Simulation summary

| Crystal | Symmetry | System | Method | Remark | ¹⁹⁷Au isotropic hyperfine coupling constant [MHz] | Axial hyperfine constant b of the ¹⁹⁷Au nucleus (where A∥ = a + 2b) [MHz] |
|---|---|---|---|---|---|---|
| 3C-silicon carbide | F-43m, #216 | point defect Au_Si, 3C polytype, charge -1, spin 1, about C3v symmetry, nucleus: Au with 4 C at 2.11 to 2.14 Å, part of the defect and with the most spin | DD-PBE0 on HSE06 geometries | transition-metal guests' couplings missed their lab check; the ground state is unsure; the orbital term is left out, and may be large | -56.6 | -10.5 |